Calculated properties

[r²SCAN] amorphous form of InGaZnO₄, O atom (bonded to 1 Ga and 2 Zn; 3.68 Å from the defect) at an O vacancy (charge +2; the missing O was bonded to 2 Ga and 1 Zn; nearest metals Ga at 2.3 Å, Zn at 2.6 Å, Ga at 3.0 Å, Ga at 3.4 Å and Zn at 3.4 Å) (remark: not checked against measurements; a learned potential made the glass; without the cell's charged background, about 0.2 eV higher per unit of positive charge; with the core hole its sign may differ): O 1s binding energy shift in the initial-state approximation, relative to the O mean in the pristine film = 0.26 eV, initial-state ΔBE(O 1s) vs. the same atom without the defect = -0.12 eV